Calculated properties

Crystal & Symmetry & Theory & Volume after relaxation with a machine-learning interatomic potential instead of DFT [Å^3/atom] & Formation energy from a machine-learning potential on its own relaxed structure without DFT relaxation [eV/atom] & MLP-predicted formation energy with respect to competing phases for a structure relaxed by the MLP only, without DFT [meV/atom] \\
\hline
CsScO$_2$ & P2$_1$/m, No. 11 & a learned potential, on a structure that the potential relaxed and DFT didn't & 17.64 & -2.855 & 130 \\
Zr$_5$Ru$_4$ & I-43m, No. 217 & a learned potential, on a structure that the potential relaxed and DFT didn't & 17.72 & -0.571 & 58 \\